At the PET-OMat-S (machine-learned potential) level, In2GaP2Sb [Imm2] shows a bulk modulus of 53 GPa.
At the HSE06 level, Ge3Si7 [No. 160] shows a calculated smallest direct gap of 1.838 eV.
At the PBE+U level, Cd2Eu2As3 [No. 12] shows a formation energy of -0.8 eV/atom.
At the r2SCAN level, In4AlPAs4 [Cm] (-1% biaxial strain in the (010) plane) shows a hole mass (harmonic mean over directions) of 0.128 m_e, an energy relative to the unstrained cell of 2.119 meV/atom and a mean in-plane stress, positive in tension of -1.274 GPa.
At the PBE level, NbZrHfN3 [No. 156] (under biaxial strain of +3.6% in the (10-10) plane, other dimensions fixed) shows a density of states within about 0.4 eV of the Fermi level of 0.420 states/eV per atom, an energy relative to the unstrained cell of 53.01 meV/atom and a mean in-plane stress, positive in tension of 18.73 GPa.
According to RPBE, NbHfCo4Si4 [No. 65] has a density of states within about 0.2 eV of the Fermi level of 0.521 states/eV per atom.
According to GW (G0W0@PBE), cubic AlLaO3 (ε = -4.5% along [111], all other strain components zero) has a calculated band gap of 4.5 eV. When unstrained AlLaO3 (amorphous) is measured, the band gap is 5.6 eV.
According to GFN1-xTB (tight binding), ZrWS4 [No. 164] (remark: doubtful: it relaxed to a cell whose proportions differ from the given one's by over 8%) has a shear modulus (Hill average) of 24.28 GPa, a Young's modulus (Hill average) of 63.86 GPa, an elastic constant C11 of 147.8 GPa, an elastic constant C12 of 57.38 GPa and an elastic constant C13 of 17.75 GPa.
At the HSE06 level, BaSrZrSnO6 [F-43m] shows a calculated smallest direct gap of 6.477 eV.
According to RPBE, YSi2VO8 [I-4m2] has a hole mass (harmonic mean over directions) of 2.705 m_e.
According to PBEsol, Bi6YNa [No. 123] (1.5 GPa) has a calculated band gap of 0.0 eV.
At the LDA level, TlScCs2Cl6 [No. 225] shows a volume of 31 Å³/atom.